Computed values

Molybdenum on the aluminum site (Mo$_{Al}$) in YAG (Y$_3$Al$_5$O$_{12}$) (lattice site of multiplicity 16 and Wyckoff letter a, bonded to 6 O, bond lengths averaging 1.92 Å) was studied in DD-RSH-CAM (remark: this charge state isn't settled), where its shortest Mo–O separation, defect charge -3 equals 2.16 angstrom and its displacement of Mo from the lattice site in charge state -3 equals 0.38 angstrom.